When P2ZnZr6 (P-62m, no. 189) is calculated with HSE06, the calculated bandgap energy is 0.00 eV. When RuW2 (Cmmm, no. 65) is calculated with r²SCAN, the average DOS within approximately ±0.2 eV of the Fermi level is 0.766 states/eV per atom. When ordered Sc0.5Ga0.5N (P1, no. 1) is calculated with r²SCAN, the mean Sc–neighbor distance (4 nearest neighbors) is 2.086 Å. We ran r²SCAN on Ta2MoW3 (Cmmm) and found that its electron-phonon coupling constant λ is 0.231 and its electron mean free path at 300 K is 17.82 nm.